According to HSE06 ΔSCF on r²SCAN+rVV10 geometries, a surface Zn atom (bonded to 3 O, and to N of the adsorbate; 1.6 Å below the adsorbate-free surface's top heavy atom) beside reacted Ti(NMe2)4 (split into C6H18N3Ti (on O and Zn) and C2H6N (on Ga)) on clean amorphous InGaZnO4 (coverage 0.86 per nm²) (remark: its lab check passed, but had no case like this; one small patch, and a learned potential made the glass; its calibration, in a metal, may not carry over; other products may be lower) has a core-level Zn 2p3/2 binding energy (from the vacuum level of the adsorbate-free surface, calibrated to one measured line) of 1027.23 eV.
According to HSE06-D3(BJ)//r²SCAN+rVV10, the reaction O-H* + HfCp2Cl2 → O-Hf(C5H5)Cl2* + CpH (HfCp2Cl2 = dichlorobis(cyclopentadienyl)hafnium) at a full inhibitor layer of bis(dimethylamino)dimethylsilane (bound by SiMe2(NMe2)2 + H* → SiC4H12N* + C2H7N; 2.1 per nm²), less one molecule per cell, on amorphous SiO2 with 4.1×10¹⁴ OH/cm² (1.45 nm² cell) (remark: not checked against measurements; one patch of a glass that a learned potential made; the reference layer relaxed to a lower form; the slab has a lower form) has a transition-state energy (relative to the separated reactants) of 0.63 eV, an activation barrier (from the adsorbed state) of 1.62 eV, a shift of the transition-state energy by the inhibitor (inhibited less uninhibited surface, each at its best site) of 0.51 eV, a reaction energy (from the separated reactants to the adsorbed products) of -1.02 eV and a reaction energy (from the separated reactants to the separated products) of -0.53 eV.
At the r2SCAN meta-GGA level, the (0001) Shockley partial with b = 1/3⟨1-100⟩ and 90° character in hexagonal zinc oxide [P6_3mc] (Burgers vector 1/3⟨1-100⟩, line along ⟨11-20⟩, glide plane (0001), lowest core structure found, dipole array with cores 15 Å apart) (remark: not checked against measurements; the cell has little or no gap, so it may not be converged) shows a shortest Zn-O bond (at the Zn core) of 1.87 Å and a longest Zn-O bond (at the Zn core) of 2.12 Å.
At the r²SCAN-D4//ωB97X-D3(BJ) level, gaseous AlHF (name: fluorohydridoaluminium) shows an adiabatic ionization energy of 7.91 eV.